formula & space group & system & theory & result \\
\hline
triclinic CuSnF$_6$ & #2 & -4.5% uniaxial strain parallel to [010] & DFT-HSE06 & first-shell Cu bond distance (max.) 1.943 Å; mean ε$_{trans}$ 0.306 % \\
orthorhombic Cu$_2$HgSnSe$_2$Te$_2$ & #42 & -1% uniaxial strain parallel to [010] & DFT-r2SCAN & first-shell Cu bond distance (max.) 2.558 Å; mean ε$_{trans}$ 0.320 % \\
orthorhombic Ti$_6$Cd$_2$Cu & #69 & +0.75% uniaxial strain parallel to [010] & DFT-r2SCAN & first-shell Cu bond distance (max.) 3.015 Å \\
triclinic CuAlCOCl$_4$ & #2 & -0.5% uniaxial strain parallel to [100] & r²SCAN+D3(BJ) & first-shell Cu bond distance (max.) 1.801 Å; mean ε$_{trans}$ 0.251 % \\
orthorhombic Cu$_2$GeSTe$_2$ & #44 & -1.5% uniaxial strain parallel to [001] & DFT-r2SCAN & first-shell Cu bond distance (max.) 2.260 Å; mean ε$_{trans}$ 0.549 % \\
orthorhombic Cu$_2$CdSiS$_4$ & #31 & -0.75% uniaxial strain parallel to [010] & DFT-r2SCAN & first-shell Cu bond distance (max.) 2.317 Å; mean ε$_{trans}$ 0.225 % \\